Relaxed structures from a DFT study of Bi on Ge's site at the Lomer edge dislocation in Ge (Fd-3m)

They can include metastable forms and reference structures, such as a clean host or a free molecule. Learned potentials proposed many of the starting structures, and made any amorphous part.

The defect in the dipole's cell (BiGe559, net moment 1 μB), relaxed in r2SCAN:
560
Lattice="19.962 -20.1924 -2.0262 19.9653 20.1924 1.9898 0 0 16.0607" pbc="T T T"
Ge 20.061 -18.03 -0.015
Ge 22.163 -16.587 -0.019
Ge 18.193 -16.532 -0.009
Ge 20.491 -12.268 -0.017
Ge 24.5 -12.269 -0.023
Ge 16.585 -12.215 -0.014
Ge 12.657 -12.094 -0.012
Ge 10.644 -10.77 -0.01
Ge 14.659 -10.77 -0.013
Ge 18.556 -10.796 -0.015
Ge 22.498 -10.818 -0.021
Ge 26.566 -10.846 -0.024
Ge 8.649 -6.779 -0.007
Ge 12.639 -6.778 -0.011
Ge 16.511 -6.613 -0.013
Ge 20.381 -6.495 -0.017
Ge 24.41 -6.454 -0.021
Ge 28.526 -6.329 -0.014
Ge 32.691 -6.328 -0.017
Ge 10.644 -5.479 -0.009
Ge 6.788 -5.269 -0.007
Ge 14.501 -5.269 -0.012
Ge 18.343 -5.058 -0.017
Ge 22.315 -5.033 -0.02
Ge 26.37 -4.949 -0.021
Ge 34.846 -4.949 -0.029
Ge 9.4 -1.313 -0.009
Ge 11.889 -1.314 -0.01
Ge 5.649 -0.821 -0.003
Ge 15.64 -0.82 -0.014
Ge 1.628 -0.742 0
Ge 19.662 -0.742 -0.015
Ge 23.691 -0.686 -0.016
Ge 37.529 -0.684 -0.031
Ge 27.733 -0.505 0.002
Ge 33.486 -0.504 -0.005
Ge 30.608 -4.879 0.082
Ge 19.695 -19.441 1.99
Ge 22.339 -15.154 1.988
Ge 18.367 -15.122 1.997
Ge 20.402 -13.691 1.992
Ge 24.427 -13.735 1.985
Ge 16.517 -13.586 1.994
Ge 10.644 -9.434 1.998
Ge 14.658 -9.43 1.995
Ge 18.553 -9.402 1.993
Ge 22.494 -9.367 1.987
Ge 26.559 -9.35 1.99
Ge 30.609 -9.329 1.98
Ge 8.633 -8.109 2
Ge 12.654 -8.108 1.996
Ge 16.581 -7.984 1.994
Ge 20.48 -7.922 1.99
Ge 24.492 -7.919 1.987
Ge 28.567 -7.836 1.991
Ge 10.645 -4.177 1.998
Ge 6.875 -3.908 2
Ge 14.416 -3.908 1.996
Ge 18.161 -3.641 1.991
Ge 22.137 -3.599 1.987
Ge 26.244 -3.49 1.987
Ge 34.975 -3.49 1.979
Ge 30.61 -3.236 1.993
Ge 8.874 -2.601 1.999
Ge 12.415 -2.603 1.998
Ge 5.201 -2.219 2.004
Ge 16.088 -2.218 1.993
Ge 20.033 -2.152 1.99
Ge 24.047 -2.106 1.988
Ge 37.17 -2.105 1.973
Ge 28.208 -1.964 1.975
Ge 33.009 -1.964 1.968
Ge 8.281 1.973 2.003
Ge 13.01 1.973 1.996
Ge 4.117 2.116 2.007
Ge 17.174 2.117 1.992
Ge 21.192 2.162 1.991
Ge 25.123 2.243 2.003
Ge 36.095 2.244 1.991
Ge 28.837 2.591 1.974
Ge 32.381 2.59 1.973
Ge 10.644 3.244 1.999
Ge 6.311 3.5 2.002
Ge 14.979 3.5 1.996
Ge 19.089 3.605 1.992
Ge 23.059 3.66 1.996
Ge 26.831 3.897 1.981
Ge 34.385 3.898 1.977
Ge 30.609 4.166 1.977
Ge 8.62 7.831 2.001
Ge 12.672 7.832 1.998
Ge 16.755 7.922 1.994
Ge 20.764 7.924 1.99
Ge 24.668 7.977 1.984
Ge 28.598 8.097 1.982
Ge 10.645 9.339 2
Ge 14.687 9.346 1.997
Ge 18.755 9.374 1.993
Ge 22.697 9.398 1.986
Ge 26.594 9.421 1.984
Ge 24.743 13.579 1.985
Ge 16.845 13.738 1.996
Ge 20.873 13.698 1.991
Ge 22.911 15.134 1.987
Ge 18.938 15.16 1.99
Ge 20.056 -18.033 3.997
Ge 22.159 -16.589 3.994
Ge 18.178 -16.547 3.997
Ge 20.493 -12.265 3.998
Ge 24.498 -12.272 3.995
Ge 16.583 -12.216 4.002
Ge 12.656 -12.094 4.003
Ge 26.564 -10.851 3.994
Ge 10.644 -10.77 4.006
Ge 14.658 -10.77 4.002
Ge 18.555 -10.797 4
Ge 22.499 -10.817 3.995
Ge 8.649 -6.778 4.008
Ge 12.64 -6.777 4.004
Ge 16.514 -6.612 4.002
Ge 20.387 -6.493 3.996
Ge 24.419 -6.451 3.992
Ge 28.554 -6.301 3.988
Ge 32.664 -6.301 3.985
Ge 10.643 -5.478 4.006
Ge 6.786 -5.269 4.008
Ge 14.503 -5.269 4.004
Ge 18.347 -5.058 3.998
Ge 22.325 -5.033 3.995
Ge 26.39 -4.954 3.992
Ge 34.826 -4.954 3.984
Ge 30.609 -4.767 3.997
Ge 9.4 -1.313 4.006
Ge 11.89 -1.314 4.005
Ge 5.644 -0.822 4.012
Ge 15.646 -0.821 4
Ge 1.616 -0.744 4.014
Ge 19.675 -0.744 3.998
Ge 23.713 -0.69 3.996
Ge 37.506 -0.688 3.981
Ge 27.818 -0.551 3.989
Ge 33.401 -0.551 3.981
Ge 7.87 0.556 4.01
Ge 13.419 0.556 4.002
Ge 3.77 0.696 4.013
Ge 17.519 0.698 3.999
Ge 21.558 0.751 3.996
Ge 25.587 0.828 3.994
Ge 35.631 0.829 3.982
Ge 29.361 1.307 3.985
Ge 31.857 1.307 3.985
Ge 10.646 4.78 4.007
Ge 6.44 4.962 4.01
Ge 14.852 4.962 4.003
Ge 18.915 5.039 3.999
Ge 22.887 5.069 4.001
Ge 26.748 5.26 3.988
Ge 34.47 5.261 3.984
Ge 30.61 5.467 3.986
Ge 8.595 6.313 4.008
Ge 12.695 6.313 4.006
Ge 16.825 6.456 4.002
Ge 20.852 6.501 4.001
Ge 24.735 6.606 3.992
Ge 28.612 6.766 3.99
Ge 32.606 6.768 3.985
Ge 14.696 10.842 4.01
Ge 18.76 10.825 4
Ge 22.701 10.791 3.995
Ge 26.595 10.761 3.992
Ge 24.673 12.209 3.992
Ge 16.762 12.273 4.003
Ge 20.774 12.271 3.997
Ge 12.687 12.356 4.014
Ge 19.118 16.594 3.999
Ge 23.095 16.551 3.995
Ge 21.221 18.04 3.996
Ge 19.695 -19.441 6.004
Ge 22.337 -15.157 6.002
Ge 18.365 -15.123 5.999
Ge 20.4 -13.693 6
Ge 24.424 -13.74 5.999
Ge 16.516 -13.587 6.009
Ge 10.644 -9.434 6.013
Ge 14.659 -9.43 6.009
Ge 18.555 -9.402 6.007
Ge 22.497 -9.366 6.002
Ge 26.567 -9.341 5.998
Ge 30.608 -9.327 5.995
Ge 8.632 -8.109 6.015
Ge 12.655 -8.107 6.011
Ge 16.583 -7.983 6.009
Ge 20.482 -7.92 6.004
Ge 24.496 -7.917 6
Ge 28.579 -7.821 5.996
Ge 10.645 -4.177 6.013
Ge 6.873 -3.907 6.015
Ge 14.418 -3.907 6.011
Ge 18.165 -3.641 6.006
Ge 22.145 -3.599 6.002
Ge 26.259 -3.491 5.998
Ge 34.96 -3.491 5.991
Ge 30.61 -3.23 5.995
Ge 8.874 -2.601 6.014
Ge 12.416 -2.603 6.013
Ge 5.198 -2.22 6.019
Ge 16.091 -2.219 6.008
Ge 20.039 -2.153 6.005
Ge 24.059 -2.109 6.003
Ge 37.158 -2.108 5.987
Ge 28.229 -1.966 5.998
Ge 32.988 -1.965 5.991
Ge 8.279 1.972 6.017
Ge 13.012 1.972 6.01
Ge 4.113 2.115 6.021
Ge 17.178 2.115 6.006
Ge 21.198 2.158 6.003
Ge 25.148 2.223 6
Ge 36.07 2.225 5.989
Ge 28.835 2.595 5.995
Ge 32.383 2.593 5.994
Ge 10.645 3.242 6.013
Ge 6.308 3.498 6.017
Ge 14.981 3.498 6.01
Ge 19.094 3.603 6.006
Ge 23.073 3.645 6.003
Ge 26.832 3.901 5.997
Ge 34.384 3.901 5.993
Ge 30.609 4.167 5.994
Ge 8.621 7.832 6.016
Ge 12.671 7.832 6.013
Ge 16.756 7.92 6.012
Ge 20.761 7.929 6.004
Ge 24.67 7.976 6
Ge 28.598 8.097 5.997
Ge 10.646 9.342 6.014
Ge 14.689 9.341 6.015
Ge 18.753 9.375 6.008
Ge 22.698 9.397 6.002
Ge 26.594 9.421 5.999
Ge 24.741 13.58 5.999
Ge 16.837 13.742 6.009
Ge 20.868 13.7 6.005
Ge 22.906 15.133 6.002
Ge 18.928 15.16 6.005
Ge 20.061 -18.031 8.01
Ge 22.162 -16.589 8.009
Ge 18.192 -16.533 8.004
Ge 20.489 -12.27 8.01
Ge 24.497 -12.273 8.004
Ge 16.584 -12.216 8.016
Ge 12.656 -12.094 8.018
Ge 26.563 -10.851 8.001
Ge 14.659 -10.771 8.016
Ge 18.556 -10.797 8.014
Ge 22.496 -10.82 8.007
Ge 8.649 -6.778 8.023
Ge 12.64 -6.777 8.019
Ge 16.514 -6.612 8.017
Ge 20.386 -6.493 8.011
Ge 24.419 -6.45 8.007
Ge 28.554 -6.301 8.004
Ge 32.664 -6.301 8.002
Ge 10.643 -5.478 8.021
Ge 6.786 -5.269 8.023
Ge 14.503 -5.269 8.018
Ge 18.347 -5.058 8.014
Ge 22.325 -5.033 8.01
Ge 26.39 -4.954 8.005
Ge 34.826 -4.954 7.998
Ge 30.608 -4.767 7.994
Ge 9.4 -1.313 8.021
Ge 11.89 -1.314 8.02
Ge 5.643 -0.822 8.026
Ge 15.646 -0.821 8.015
Ge 1.615 -0.744 8.028
Ge 19.675 -0.744 8.013
Ge 23.713 -0.69 8.009
Ge 37.506 -0.688 7.993
Ge 27.818 -0.551 8.007
Ge 33.401 -0.55 7.999
Ge 7.87 0.556 8.024
Ge 13.419 0.556 8.017
Ge 3.77 0.696 8.028
Ge 17.519 0.697 8.013
Ge 21.557 0.751 8.01
Ge 25.586 0.828 8.008
Ge 35.632 0.829 7.996
Ge 29.361 1.307 8.005
Ge 31.856 1.307 8.004
Ge 10.646 4.778 8.021
Ge 6.439 4.961 8.024
Ge 14.852 4.961 8.017
Ge 18.917 5.036 8.013
Ge 22.887 5.069 8.004
Ge 26.748 5.26 8.006
Ge 34.47 5.261 8.002
Ge 30.61 5.467 8.003
Ge 8.596 6.311 8.022
Ge 12.694 6.312 8.019
Ge 16.828 6.451 8.016
Ge 20.852 6.5 8.008
Ge 24.736 6.605 8.007
Ge 28.612 6.766 8.004
Ge 32.605 6.767 8
Ge 18.758 10.826 8.015
Ge 22.699 10.792 8.008
Ge 26.595 10.761 8.006
Ge 14.688 10.851 8.018
Ge 24.672 12.209 8.007
Ge 16.758 12.276 8.016
Ge 20.771 12.272 8.011
Ge 12.675 12.372 8.02
Ge 19.111 16.595 8.013
Ge 23.091 16.551 8.011
Ge 21.215 18.04 8.011
Ge 19.709 -19.438 10.018
Ge 22.339 -15.155 10.017
Ge 18.364 -15.126 10.02
Ge 20.4 -13.694 10.018
Ge 24.427 -13.736 10.014
Ge 16.518 -13.586 10.024
Ge 10.644 -9.435 10.028
Ge 14.658 -9.431 10.024
Ge 18.553 -9.403 10.021
Ge 22.493 -9.369 10.014
Ge 26.559 -9.351 10.006
Ge 30.608 -9.329 10.009
Ge 8.633 -8.109 10.03
Ge 12.654 -8.108 10.026
Ge 16.581 -7.984 10.023
Ge 20.479 -7.922 10.018
Ge 24.491 -7.921 10.012
Ge 28.566 -7.836 10.002
Ge 10.645 -4.177 10.029
Ge 6.875 -3.908 10.03
Ge 14.416 -3.908 10.026
Ge 18.16 -3.641 10.021
Ge 22.137 -3.599 10.017
Ge 26.244 -3.491 10.01
Ge 34.974 -3.49 10.003
Ge 30.609 -3.234 9.996
Ge 8.874 -2.601 10.029
Ge 12.416 -2.603 10.028
Ge 5.201 -2.219 10.034
Ge 16.088 -2.218 10.023
Ge 20.033 -2.152 10.02
Ge 24.047 -2.106 10.017
Ge 37.169 -2.105 10.001
Ge 28.207 -1.963 10.02
Ge 33.009 -1.963 10.013
Ge 8.28 1.973 10.031
Ge 13.011 1.972 10.024
Ge 4.116 2.115 10.034
Ge 17.175 2.116 10.02
Ge 21.193 2.161 10.016
Ge 25.123 2.243 9.999
Ge 36.095 2.244 9.987
Ge 28.837 2.591 10.017
Ge 32.381 2.59 10.015
Ge 10.644 3.243 10.028
Ge 6.31 3.499 10.031
Ge 14.979 3.499 10.024
Ge 19.091 3.604 10.021
Ge 23.059 3.659 10.009
Ge 26.832 3.897 10.013
Ge 34.386 3.898 10.009
Ge 30.609 4.166 10.011
Ge 8.621 7.831 10.028
Ge 12.671 7.831 10.026
Ge 16.757 7.919 10.021
Ge 20.765 7.923 10.017
Ge 24.669 7.976 10.014
Ge 28.598 8.097 10.012
Ge 10.645 9.341 10.027
Ge 14.689 9.341 10.021
Ge 18.756 9.372 10.021
Ge 22.697 9.397 10.015
Ge 26.594 9.42 10.013
Ge 30.609 9.422 10.01
Ge 24.741 13.58 10.014
Ge 16.836 13.742 10.023
Ge 20.868 13.7 10.019
Ge 22.906 15.133 10.017
Ge 18.928 15.16 10.02
Ge 30.607 -4.876 11.909
Ge 20.061 -18.031 12.027
Ge 22.163 -16.588 12.025
Ge 18.187 -16.539 12.028
Ge 20.491 -12.269 12.027
Ge 24.499 -12.27 12.022
Ge 16.585 -12.216 12.031
Ge 12.657 -12.094 12.034
Ge 14.659 -10.77 12.032
Ge 18.556 -10.796 12.03
Ge 22.498 -10.818 12.023
Ge 26.566 -10.847 12.019
Ge 8.649 -6.779 12.038
Ge 12.64 -6.778 12.033
Ge 16.511 -6.614 12.031
Ge 20.381 -6.495 12.025
Ge 24.41 -6.455 12.019
Ge 28.527 -6.327 12.007
Ge 32.69 -6.328 12.004
Ge 10.643 -5.479 12.036
Ge 6.788 -5.269 12.038
Ge 14.501 -5.269 12.033
Ge 18.342 -5.058 12.029
Ge 22.315 -5.033 12.025
Ge 26.369 -4.95 12.018
Ge 34.846 -4.95 12.011
Ge 9.401 -1.313 12.036
Ge 11.89 -1.314 12.035
Ge 5.649 -0.821 12.041
Ge 15.64 -0.82 12.03
Ge 1.628 -0.742 12.042
Ge 19.662 -0.742 12.026
Ge 23.691 -0.687 12.022
Ge 37.528 -0.685 12.005
Ge 27.733 -0.504 11.993
Ge 33.486 -0.503 11.985
Ge 7.873 0.557 12.039
Ge 13.416 0.557 12.032
Ge 3.777 0.698 12.042
Ge 17.512 0.699 12.027
Ge 21.544 0.753 12.024
Ge 25.541 0.86 12.003
Ge 35.678 0.861 11.991
Ge 29.355 1.293 12.025
Ge 31.864 1.294 12.023
Ge 10.645 4.779 12.035
Ge 6.44 4.961 12.039
Ge 14.851 4.961 12.032
Ge 18.915 5.038 12.028
Ge 22.889 5.066 12.024
Ge 26.746 5.26 12.02
Ge 34.472 5.26 12.015
Ge 30.61 5.47 12.017
Ge 8.595 6.313 12.037
Ge 12.695 6.312 12.034
Ge 16.825 6.456 12.031
Ge 20.853 6.499 12.027
Ge 24.734 6.606 12.022
Ge 28.611 6.766 12.019
Ge 32.607 6.768 12.015
Ge 14.696 10.841 12.026
Ge 18.761 10.823 12.028
Ge 22.7 10.791 12.023
Ge 26.595 10.76 12.021
Ge 24.673 12.209 12.021
Ge 16.762 12.272 12.028
Ge 20.773 12.271 12.025
Ge 12.687 12.356 12.025
Ge 19.118 16.594 12.028
Ge 23.095 16.551 12.025
Ge 21.221 18.04 12.026
Ge 19.709 -19.438 14.037
Ge 22.339 -15.155 14.033
Ge 18.365 -15.126 14.037
Ge 20.4 -13.694 14.034
Ge 24.427 -13.736 14.03
Ge 16.518 -13.586 14.039
Ge 10.644 -9.434 14.043
Ge 14.659 -9.43 14.04
Ge 18.555 -9.402 14.038
Ge 22.494 -9.368 14.032
Ge 26.563 -9.343 14.028
Ge 30.608 -9.335 14.025
Ge 8.633 -8.109 14.045
Ge 12.655 -8.108 14.041
Ge 16.582 -7.983 14.039
Ge 20.48 -7.92 14.035
Ge 24.493 -7.917 14.03
Ge 28.578 -7.831 14.026
Ge 10.645 -4.178 14.044
Ge 6.881 -3.909 14.046
Ge 14.41 -3.909 14.041
Ge 18.141 -3.642 14.036
Ge 22.087 -3.601 14.032
Ge 26.122 -3.502 14.029
Ge 35.094 -3.499 14.021
Bi 30.609 -3.08 14.027
Ge 8.877 -2.601 14.044
Ge 12.413 -2.602 14.043
Ge 5.213 -2.218 14.049
Ge 16.077 -2.217 14.038
Ge 20.004 -2.149 14.036
Ge 23.978 -2.108 14.034
Ge 37.239 -2.106 14.017
Ge 27.932 -1.864 14.028
Ge 33.285 -1.861 14.02
Ge 8.281 1.973 14.047
Ge 13.01 1.973 14.04
Ge 17.175 2.116 14.036
Ge 21.193 2.161 14.034
Ge 25.133 2.235 14.031
Ge 36.086 2.236 14.02
Ge 28.837 2.595 14.026
Ge 32.382 2.593 14.025
Ge 10.644 3.244 14.044
Ge 6.31 3.5 14.047
Ge 14.979 3.5 14.04
Ge 19.09 3.605 14.037
Ge 23.065 3.652 14.033
Ge 26.831 3.899 14.027
Ge 34.386 3.9 14.023
Ge 30.609 4.169 14.025
Ge 8.62 7.831 14.044
Ge 12.672 7.831 14.042
Ge 16.754 7.922 14.039
Ge 20.763 7.924 14.034
Ge 24.668 7.977 14.03
Ge 28.597 8.097 14.027
Ge 10.645 9.339 14.041
Ge 14.686 9.345 14.04
Ge 18.755 9.374 14.037
Ge 22.697 9.398 14.031
Ge 26.593 9.421 14.029
Ge 30.609 9.421 14.025
Ge 24.744 13.579 14.029
Ge 16.845 13.737 14.036
Ge 20.873 13.698 14.033
Ge 22.911 15.134 14.033
Ge 18.938 15.16 14.036
Ge 4.117 2.116 14.051
Ge 13.416 0.558 16.048
Ge 17.512 0.7 16.045
Ge 21.543 0.754 16.043
Ge 35.678 0.861 16.048
Ge 29.354 1.293 16.026
Ge 31.863 1.293 16.026
Ge 14.851 4.962 16.048
Ge 18.915 5.038 16.044
Ge 22.889 5.066 16.042
Ge 26.746 5.26 16.036
Ge 34.472 5.261 16.031
Ge 30.61 5.47 16.032
Ge 16.825 6.456 16.047
Ge 20.853 6.499 16.043
Ge 24.734 6.606 16.037
Ge 28.611 6.766 16.035
Ge 32.607 6.768 16.031
Ge 14.692 10.849 16.048
Ge 18.76 10.824 16.045
Ge 22.699 10.792 16.039
Ge 26.595 10.76 16.037
Ge 24.672 12.209 16.037
Ge 16.761 12.275 16.046
Ge 20.772 12.273 16.042
Ge 19.168 16.592 16.044
Ge 23.114 16.55 16.041
Ge 21.25 18.043 16.041
Ge 7.873 0.557 16.056
Ge 3.777 0.698 16.06
Ge 25.541 0.86 16.06
Ge 10.646 4.78 16.052
Ge 6.44 4.962 16.055
Ge 8.595 6.313 16.053
Ge 12.695 6.313 16.05
Ge 12.675 12.361 16.05
